We ran r2SCAN meta-GGA on an additional atom of tantalum in diniobium nitride (P-31m, No. 162) (occupying a Nb site after displacing its Nb atom) and found that its Bader charge of Ta is 0.97 e, its magnetic moment of Ta is 0 μB, its relaxation volume is 19.6 Å³ and its shortest Ta-N distance is 2.13 Å.

We ran r²SCAN on r²SCAN+rVV10 geometries on a surface Ta atom (bonded to 10 Ta, and to 2 C of the adsorbate; 0.1 Å above the adsorbate-free surface's top heavy atom; one of 2 alike) beside intact adsorbed pyridine on pristine Ta(110) (adsorbate coverage of 0.81 per nm²) and found that its Bader charge of Ta (ground state) is 0.38 e, its Bader charge of Ta (with the core hole, counting its charge) is -0.36 e and its range of the initial-state Ta 4f7/2 shifts over the like atoms (highest less lowest) is 0.16 eV.

We ran r²SCAN on r²SCAN+rVV10 geometries on a surface Ta atom (bonded to 5 O, and to Cl of the adsorbate; 1.9 Å below the adsorbate-free surface's top heavy atom) beside intact adsorbed HfCl4 on a-Ta2O5 with OH coverage of 4.7 nm⁻² (adsorbate coverage of 0.79 per nm²) (remark: one small patch, and a learned potential made the glass; the surface is metastable, as it has a lower form) and found that its Bader charge of Ta (ground state) is 2.90 e and its Bader charge of Ta (with the core hole, counting its charge) is 2.77 e.

We ran r2SCAN meta-GGA on an extra Ta atom in amorphous In2O3 (charge +5, mean over cells' lowest sites) (remark: a learned potential made the glass) and found that its Bader charge of Ta is 3.01 e and its net spin moment is 0.0 μB.